r²SCAN predicts that CsScRu(CN)6 [F-43m] has a volume of 20.4 Å³/atom.
r²SCAN predicts that the (0001) surface of Th2CuGa2Si3 [P3m1] (remark: on the second side of (0001), nearest to Ga and Si) has a barrier to splitting gaseous H2 in r2SCAN of 1.2 eV and a transition-state energy for splitting H2 in r2SCAN of 1.20 eV.
r2SCAN+rVV10 predicts that YAgHfTe4 [P2/m] has a shear modulus of 18 GPa and a Young's modulus of 45 GPa.
r²SCAN gives Cs2CuAlCl5F [P-1] a volume of 33.0 Å³/atom.
r2SCANh predicts that Bi3CuGe5MoO18 [P1] has a theoretical least direct gap of 1.82 eV, a theoretical band gap with spin-orbit coupling of 1.74 eV, a density of 5.34 g/cm³ and an energy above competing phases of 117 meV/atom.
the study of a defect (r2SCAN, against HSE06's band edges) gives interstitial H (H_i) in 3C-SiC [F-43m] a defect's formation energy in mid-gap, under the growth that favours it of 2.40 eV.
r2SCAN+rVV10 gives Li2PaBr6 [P-31m] a formation energy of -1.70 eV/atom.
r²SCAN predicts that Mg3Mo2Al18 [Fd-3m] has a root-mean-square Fermi velocity of 2.79 10⁵ m/s, a plasma frequency along a of 1.85 eV, a plasma frequency along b of 1.85 eV and a plasma frequency along c of 1.85 eV.